Computed values

CaLaSn2O6 [R32]; PBE; DOS within ~0.2 eV of E_F: 0.116 states/eV per atom